1. HfTiMnRh, (110) film, about 9 Å thick: DFT-PBEsol density of states within about 0.2 eV of the Fermi energy 0.857 states/eV per atom, spin polarization near the Fermi level -51.63 %, maximum atom-resolved spin moment 1.835 μ_B
2. (010) Ti₂Ru surface (Cmcm, #63), 13.2 Å film: BEEF-vdW density of states within about 0.2 eV of the Fermi energy 1.145 states/eV per atom